We ran PBEsol+DMFT on Sc3VCo4 (P4/mmm) and found that its computed band gap is 0.00 eV. We ran hybrid DFT (HSE06) on Ga$_{3}$In$_{3}$AsP$_{5}$ (Pm, No. 6) and found that its computed band gap is 1.72 eV. When V3CoNi2Si3 (P3m1) is calculated with MN15-L, the computed band gap is 0.00 eV. When ordered In$_{0.25}$Ga$_{0.125}$Al$_{0.625}$N (Cm, No. 8) is calculated with DD-r²SCANH, the computed band gap is 3.77 eV. When Na2InScSe4 (I-4) is calculated with hybrid DFT (HSE06) (remark: doubtful: it relaxed to a cell whose proportions differ from the given one's by over 8%), the computed band gap is 3.18 eV. We ran DFT (r2SCAN) on Ga$_{4}$AlCu$_{3}$Ca$_{2}$ (P$\bar{4}$m2, No. 115) and found that its computed band gap is 0.00 eV. When MoNb$_{11}$ (Immm, No. 71) is calculated with HSE12s, the computed band gap is 0.00 eV. When Ni$_{2}$PtFe$_{2}$Mn (C2/m, No. 12) is calculated with DFT (r2SCAN), the computed band gap is 0.00 eV. We ran hybrid DFT (HSE06) on Y$_{4}$In$_{3}$BN$_{8}$ (P3m1, No. 156) and found that its computed band gap is 1.03 eV. We ran HSE06+D3 on AsOF (Cc, No. 9) and found that its computed band gap is 5.54 eV. When Al2TeS4 (C2/m) (+3% shear strain between [010] and [100]) is calculated with DSH, the computed band gap is 2.91 eV. We ran hybrid DFT (HSE06) on AlCoRuV (P4mm, No. 99) and found that its computed band gap is 0.00 eV. We ran DFT (PBEsol) on Ga$_{2}$InAg$_{3}$Se$_{6}$ (C2/m, No. 12) ([100] axis strained uniaxially by +3%) and found that its computed band gap is 0.00 eV. When Sr2CuWO6 (C2/m) is calculated with DFT (LDA), the computed band gap is 0.00 eV. When AgPdSrAsSb (P4/nmm, No. 129) (at the lattice parameters of SrPdCuAsSb) is calculated with vdW-DF, the computed band gap is 0.00 eV. We ran DFT (r2SCAN) on hexagonal WC (P-6m2) (+2.4% uniaxial strain along [1-100], other dimensions held) and found that its computed band gap is 0.00 eV. Measurements on unstrained WC (P-6m2) find a band gap of 0 eV (a metal, no gap). When Ti3SnO8 (P2) (+1.5% uniaxial strain along [100]) is calculated with hybrid DFT (HSE06), the computed band gap is 3.99 eV. We ran DFT (LDA) on Ba$_{2}$SbGeAs (P2$_{1}$/m, No. 11) (at the lattice parameters of Ba$_{2}$SbSnAs) and found that its computed band gap is 0.00 eV. We ran r²SCAN+rVV10 on Mo$_{2}$HfSe$_{4}$Te$_{2}$ (P3m1, No. 156) and found that its computed band gap is 0.00 eV. When ordered Ga$_{0.625}$Al$_{0.375}$Se$_{0.875}$S$_{0.125}$ (P3m1, No. 156) (under +1.5% shear between [11$\bar{2}$0] and [0001]) is calculated with N12, the computed band gap is 0.90 eV. When ordered Zn$_{0.8}$Hg$_{0.2}$O (I4/m, No. 87) is calculated with DFT (r2SCAN), the computed band gap is 0.00 eV. We ran N12-SX on CN$_{2}$OTe$_{2}$ (P2$_{1}$2$_{1}$2$_{1}$, No. 19) and found that its computed band gap is 0.91 eV. When NbMoGe$_{2}$ (P$\bar{6}$m2, No. 187) (at 5 GPa) is calculated with PBEsol+SOC, the computed band gap is 0.00 eV. We ran hybrid DFT (HSE06) on CsScH2P2O8 (P21/c) (+4.5% uniaxial strain along [100]) and found that its computed band gap is 6.85 eV.